According to AM05, Sn4SrBaO6 (No. 38) (remark: doubtful: it includes the strain energy of another functional's geometry) has a ΔH_mix relative to BaSn2O3 (Cmcm) and SrSn2O3 (Cmcm) of -0.738 meV per atom.